Computed values

The (010) surface of silver iron tin selenide Ag$_{2}$FeSnSe$_{4}$ [Pmn2$_{1}$] (terminated by 2 Se, with 2 Ag beneath, from the bulk band edges) was studied in hybrid DFT (HSE06), where its EA equals 4.7 eV. Within hybrid DFT (HSE06), the (101) surface of magnesium ruthenium oxide MgRu$_{2}$O$_{6}$ [P4$_{2}$/mnm] (O-terminated, with RuO beneath, from the bulk band edges) is found to have an EA of 6.1 eV. Within DFT (r2SCAN), the (100) surface of CaAl4O7 [C2/c] (ending in O over Al, from the bulk band edges) is found to have an EA of 2.1 eV. The (01$\bar{1}$) surface of potassium lead oxide K$_{2}$PbO$_{2}$ [P$\bar{1}$] (terminated by 2 K, with K$_{2}$PbO$_{3}$ beneath, from the bulk band edges) was studied in DFT (r2SCAN), where its EA equals 1.4 eV.